Computed values

Formula	Space group	Functional	Result
ZnCuPd2Sc4	R-3m	r2SCAN	mean Bader charge (Sc) 1.54 e; mean Bader charge (Pd) -1.92 e; mean Bader charge (Cu) -1.29 e; mean Bader charge (Zn) -1.06 e
VInCs2I6	C2/m	r²SCAN+U+rVV10	mean Bader charge (Cs) 0.85 e; mean Bader charge (In) 0.72 e; mean Bader charge (V) 1.41 e; mean Bader charge (I) -0.64 e
PtAgIO6	P-31c	r2SCAN	mean Bader charge (Ag) 0.87 e; mean Bader charge (Pt) 1.65 e; mean Bader charge (I) 3.36 e; mean Bader charge (O) -0.98 e
SrCuO4	P-1	r2SCAN	mean Bader charge (Sr) 1.65 e; mean Bader charge (Cu) 1.26 e; mean Bader charge (O) -0.73 e
BiZn2Sr6	Immm	r2SCAN	mean Bader charge (Sr) 0.98 e; mean Bader charge (Zn) -1.84 e; mean Bader charge (Bi) -2.20 e
6H-CdI2	P3m1	r²SCAN+rVV10	mean Bader charge (Cd) 0.90 e; mean Bader charge (I) -0.45 e
Ni5Si2P3	Pbca	r2SCAN	mean Bader charge (Ni) -0.05 e; mean Bader charge (Si) 0.59 e; mean Bader charge (P) -0.31 e
GaIrRhFe	F-43m	r2SCAN	mean Bader charge (Fe) 0.82 e; mean Bader charge (Rh) -0.51 e; mean Bader charge (Ir) -1.01 e; mean Bader charge (Ga) 0.70 e
AlGa2Co	Cmcm	r2SCAN	mean Bader charge (Co) -1.35 e; mean Bader charge (Ga) -0.07 e; mean Bader charge (Al) 1.49 e
Zn3Cr4P6O24	P-1	r²SCAN+U	mean Bader charge (Zn) 1.45 e; mean Bader charge (Cr) 1.99 e; mean Bader charge (P) 3.89 e; mean Bader charge (O) -1.49 e
In2Pd4LaSr	P-6m2	r2SCAN	mean Bader charge (Sr) 1.39 e; mean Bader charge (La) 1.56 e; mean Bader charge (Pd) -0.87 e; mean Bader charge (In) 0.26 e
TaAs2	C2/m	r2SCAN	mean Bader charge (Ta) 1.40 e; mean Bader charge (As) -0.70 e